Simulation summary

| Formula | System | Theory | Remark | Pt 4f7/2 BE (vs. E_F, one-point calibration to experiment) [eV] | Pt 4f7/2 binding energy shift relative to the substrate peak [eV] |
|---|---|---|---|---|---|
| bare (111)-oriented platinum surface | surface Pt atom (bonded to H and 9 Pt; level with the adsorbate-free surface's top heavy atom; one of 4 alike) beside reacted SiH2Cl2 (split into Cl2Si (on Pt) and 2 × H (on Pt)), at a coverage of 0.94/nm² | PBEsol ΔSCF on r2SCAN+rVV10 geometries | its lab check passed, but had no case like this; other products may be lower | 70.84 | -0.22 |